crystal	method	bulk modulus (Reuss bound) at room temperature calculated with r²SCAN [GPa]
chalcopyrite cadmium germanium diphosphide	r2SCAN, Reuss's bound at 300 K	71.8